Compound  Space group  System  Method  Result
trigonal AgAl4Cu2Ir  #156  -  DFT-PBEsol  lowest optical phonon at the zone centre (negative if imaginary) 69.64 cm⁻¹
half-Heusler GeHfPt  #216  under 15 GPa  DFT (r2SCAN)  lowest optical phonon at the zone centre (negative if imaginary) 198.7 cm⁻¹; mean lattice thermal conductivity at 300 K 27.65 W/(m K); mean lattice thermal conductivity at 300 K with a single isotope of each element 28.46 W/(m K)
rhombohedral AgI6InNaY  #146  +1% (0001) biaxial strain  DFT (r2SCAN)  lowest optical phonon at the zone centre (negative if imaginary) 29.10 cm⁻¹
rhombohedral InS2Y  #166  -  DFT-PBEsol  lowest optical phonon at the zone centre (negative if imaginary) 50.04 cm⁻¹